Computed values

Q: What does HSE06 ΔSCF on r2SCAN+rVV10 geometries give for a V atom (in Cl2OV; bonded to O and 2 Cl, and to 2 O of the surface) of the adsorbed product of the step O-H* + VOCl3 → O-VOCl2* + HCl on hydroxylated monoclinic HfO2(-111), with 2.3 terminal OH and 2.3 bridging OH per nm² (coverage 0.76 per nm²) (remark: not checked against measurements; the product may have lower forms; less sure, as electrons probably drifted into a level that the hole pulls down; less sure for a transition metal in a compound)?
A: The core-level V 2p3/2 binding-energy shift (relative to V bonded to O and 3 Cl in gaseous VOCl3) is -1.89 eV.

Task: estimate the r2SCAN ΔSCF on r2SCAN+rVV10 geometries result for a V atom (in C6H18N3V; bonded to 3 N, and to Si of the surface) of the adsorbed product of the step Si-H* + V(NMe2)4 → Si-V(NMe2)3* + HNMe2 on H–Si(100)(2×1) with one Si–H bond per dimer atom (coverage 0.85 × 10¹⁴ cm⁻²) (remark: not checked against measurements; the product may have lower forms; about the mean of a spin-split line; less sure for a transition metal in a compound).
Answer: core-level V 2p3/2 binding-energy shift (relative to V bonded to O and 3 Cl in gaseous VOCl3) -6.00 eV, initial-state part of the V 2p3/2 shift (relative to V bonded to O and 3 Cl in gaseous VOCl3) -3.64 eV and final-state (screening) part of the V 2p3/2 shift (relative to V bonded to O and 3 Cl in gaseous VOCl3) -2.36 eV